{"formula": "Rh(C2H4)2Cp adsorbed on Rh(211) precovered with 7.3 CO per nm²", "case": "1.78 nm² cell", "xc": "rev-vdW-DF2", "shortest bond from adsorbate Rh to surface Rh [Å]": 2.78, "shortest bond from adsorbate C to surface Rh [Å]": 2.12, "longest Rh-C bond length within the adsorbate [Å]": 2.20, "longest C-C bond length within the adsorbate [Å]": 1.48}